First-principles data

## zinc blende cadmium telluride [F-43m, no. 216]
DD-RSH-CAM with spin-orbit coupling results
theoretical excess of the least direct gap over the band gap by DD-RSH-CAM: 0.00 eV

## magnesium selenide [P-43m, no. 215]
DD-RSH-CAM with spin-orbit coupling results
theoretical excess of the least direct gap over the band gap by DD-RSH-CAM: 0.00 eV

## bismuth oxide fluoride [I41md, no. 109]
DD-RSH-CAM with spin-orbit coupling results
theoretical excess of the least direct gap over the band gap by DD-RSH-CAM: 0.00 eV

## SnZrS3 [Pnma, no. 62]
DD-RSH-CAM with spin-orbit coupling results
theoretical excess of the least direct gap over the band gap by DD-RSH-CAM: 0.00 eV